Simulation summary

monoclinic Al<sub>2</sub>Pt<sub>7</sub>CaSr<sub>2</sub> (C2/m)
functional: DFT-PBEsol
density of states within about 0.4 eV of the Fermi level: 0.408 states/eV per atom

monoclinic AlIn<sub>5</sub>As<sub>3</sub>Sb<sub>3</sub> (Pm)
functional: r2SCAN0
theoretical widest gap near the Fermi level: 1.180 eV
theoretical gap between filled and empty levels: 1.180 eV

monoclinic PtPd<sub>3</sub>Ge<sub>2</sub> (001) surface (C2/c), t<sub>film</sub> = 5.7 Å
functional: hybrid DFT (HSE06)
density of states within about 0.2 eV of the Fermi level: 0.412 states/eV per atom

InAg<sub>5</sub>Au<sub>6</sub>, thin (001)-oriented layer, t<sub>film</sub> ≈ 12 Å, surface ∥ parent {110}_tet, Cu replacing the outermost Au
functional: DFT (r2SCAN)
remark: doubtful
density of states within about 0.2 eV of the Fermi level: 0.297 states/eV per atom